First-principles data

[r²SCAN] zircon-type hafnium(IV) silicate, Sn on the Hf site, in its lowest form at each charge (remark: not checked against measurements): (2−/0) level relative to the valence band maximum = 4.37 eV, pressure dependence of the (0/-2) level above EV, d(ET − EV)/dP = 61 meV/GPa, rate of change with pressure of EC − ET for the (0/-2) level = -36 meV/GPa
[HSE06] zinc-blende InSb (space group F-43m), Mo on In's site (remark: an unsure finite-size correction; spin-orbit coupling matters here, and is left out; less sure for a partly filled d or f shell; this method missed its lab check): (0/+) level relative to the valence band maximum = 0.32 eV, (0/+) level's depth below the conduction band minimum = 0.04 eV